DFT results

[r²SCAN+D3(BJ)] ZrSn2S6 (space group P-3m1, no. 164): bulk modulus = 37 GPa